InSc2AlSb4 (R3m, #160) by r²SCAN → hole effective mass (harmonic mean over directions) 0.245 m_0